Simulation summary

Within DFT (PBEsol), L21 HfAu2In (remark: without LO-TO splitting) is found to have an ω_max(Γ) of 128 1/cm.

trigonal Bi2STeCl2 (P3m1) (uniaxially strained by -1% along [0001]) was studied in r²SCAN+D3(BJ) (remark: without LO-TO splitting), where its ω_max(Γ) equals 249 1/cm.

Within HSE06+D3, GeIBr2 (C2/m) (at 6 GPa) (remark: without LO-TO splitting) is found to have an ω_max(Γ) of 342 1/cm.

Nb3Au2 (I4/mmm) (-1.5% uniaxial strain along [100]) was studied in DFT (PBEsol) (remark: without LO-TO splitting), where its ω_max(Γ) equals 248 1/cm.

Within DFT (PBEsol), orthorhombic MgHfZnGa (Pmmm) (+2.25% (010) biaxial strain, out-of-plane dimension fixed) (remark: without LO-TO splitting) is found to have an ω_max(Γ) of 277 1/cm.

rhombohedral Ga7AlAs7Sb (R3m) was studied in DFT (r2SCAN) (remark: without LO-TO splitting), where its ω_max(Γ) equals 375 1/cm.

monoclinic Co2Fe3 (C2/m) (ε_biax = +2.4% in the (001) plane) was studied in PET-OMat-S (machine-learned potential) (remark: without LO-TO splitting), where its ω_max(Γ) equals 259 1/cm.

trigonal CsIn5Bi2 (P3m1) (using the CsNa5Bi2 cell parameters) was studied in PET-MAD-S 1.6 (machine-learned potential) (remark: without LO-TO splitting), where its ω_max(Γ) equals 131 1/cm.

Within PET-OMat-S (machine-learned potential), L12 TiPt3 (Pm-3m) (under 4 GPa pressure) (remark: without LO-TO splitting) is found to have an ω_max(Γ) of 177 1/cm.

Within DFT (PBEsol), tetragonal Mg2HfZrRh4 (P4/mmm) (remark: without LO-TO splitting) is found to have an ω_max(Γ) of 325 1/cm.

orthorhombic ordered CdSe0.6Te0.4 (Imm2) (ε_biax = -1.6% in the (010) plane) was studied in hybrid DFT (HSE06) (remark: without LO-TO splitting), where its ω_max(Γ) equals 191 1/cm.

cubic PtZnIn (F-43m) was studied in DFT-LDA (remark: without LO-TO splitting), where its ω_max(Γ) equals 168 1/cm.